* orthorhombic Cu1 Mn1 O4 P1 [Cmcm]: r2SCAN+U calculated band gap 2.15 eV
* alpha-Bi2O3 [P21/c]: G0W0 with spin-orbit coupling calculated band gap 3.27 eV; vs measured: band gap 2.8 eV (α, monoclinic)
* In4AsP3 [Amm2]: an optimally tuned hybrid with spin-orbit coupling calculated band gap 0.97 eV
* brunogeierite (iron orthogermanate): r2SCANh calculated band gap 1.65 eV; vs measured: optical gap 2.3 eV (spinel, single crystal, approximate, optical absorption edge)
* cubic cesium aluminate [Fd-3m]: an optimally tuned hybrid with spin-orbit coupling calculated band gap 7.56 eV
* irarsite (IrAsS) [P2₁3]: HSE calculated band gap 2.43 eV
* tetragonal CaSc₄Au₅ intermetallic [P4/mmm]: r²SCAN calculated band gap 0.00 eV
* ilmenite sodium antimonate [R-3]: HSE calculated band gap 4.42 eV; vs measured: band gap 3.6 eV (ilmenite)